1. zircon-type hafnium silicate, B-on-Si substitution complexed with a H interstitial, charge state 0: r²SCAN (remark: such values missed their lab check) initial-state O 1s BE shift vs. pristine bulk (one atom, 3.1 Å from defect center) -0.02 eV, initial-state Si 2p BE shift vs. pristine bulk (one atom, 3.1 Å from defect center) 0.05 eV, initial-state O 1s BE shift vs. pristine bulk (one atom, 3.7 Å from defect center) -0.07 eV, O 1s binding-energy shift from the defect-free crystal in the initial-state approximation (average of 2 atoms 3.8 Å from the defect center) -0.04 eV, initial-state O 1s BE shift vs. pristine bulk (one atom, 4.0 Å from defect center) 0.10 eV, initial-state O 1s BE shift vs. pristine bulk (one atom, 5.0 Å from defect center) -0.09 eV